First-principles data

HSE06 gives the Ge_{La}-Y_{La} associate in A-lanthanum sesquioxide (charge 0, spin 1/2, about Cs symmetry, nucleus: La with 7 O at 2.37 to 2.83 Å, 3.87 Å from the atom with the most spin, mean of 2 alike) (remark: this charge is never the stable one; the isotropic part lacks core polarization) a principal ¹³⁹La hyperfine value (smallest in size) of 6.46 MHz, a principal ¹³⁹La hyperfine value (middle in size) of 6.65 MHz and a principal ¹³⁹La hyperfine value (largest in size) of 9.97 MHz.